Calculated properties

formula, symmetry, case, method, remark, electron affinity [eV], experimental value
lutetium sesquioxide(0001) surface, "R-3c, #167", film thickness 7.4 Å, DFT (PBEsol), -, 1.56, Lu2O3 (Ia-3): electron affinity 2 eV
baddeleyite-type TaNO(110) surface, -, film thickness 10.5 Å, HLE17, -, 4.90, -
GaAl2Sb3(010) surface, "Cc, #9", film thickness 6.5 Å, HISS+SOC, -, 4.70, -
AcOH(110) surface, "F-43m, #216", film thickness 8.3 Å, DFT (PBEsol), -, 0.94, -
InAlAsSb, Pmn21, "(110) surface, 11.2 Å film", DFT-LDA, -, 4.05, -
MgY2F8(110) surface, "C2/m, #12", film thickness 11.0 Å, r2SCAN+D3(BJ)+SOC, -, 1.14, -
Bi2STeI2, -, "Br substitutional on I (site 2 of 2) in a sheet, sublattice concentration 1/12", HSEsol, doubtful, 4.75, -
InAl2P2As(10-10) surface, "P63mc, #186", film thickness 10.4 Å, MGGAC, -, 3.79, -
GaAl3BAs5(11-20) surface, "R3m, #160", film thickness 5.8 Å, r2SCAN+D4, -, 4.74, -
CsMoO3(001) surface, "P21/m, #11", film thickness 14.2 Å, DFT (r2SCAN), -, 1.57, -
Sn2PtS4Se2, -, two-dimensional structure, DFT (PBEsol), doubtful, 4.88, -
SrMnF6(11-20) surface, "R-3m, #166", film thickness 7.1 Å, PBEsol+U, -, 6.04, -
zinc metagermanate ilmenite(10-11) surface, -, film thickness 8.2 Å, r2SCAN+D3(BJ), -, 5.00, -
gamma-H4NI, -, "two-dimensional structure, 1-layer", HISS, -, 1.96, -
SrCa3Ge2(110) surface, "Pmc21, #26", film thickness 8.5 Å, DFT (PBEsol), -, 2.39, -
La2AuP2O(110) surface, "C2/m, #12", film thickness 4.0 Å, DFT (PBEsol), -, 2.78, -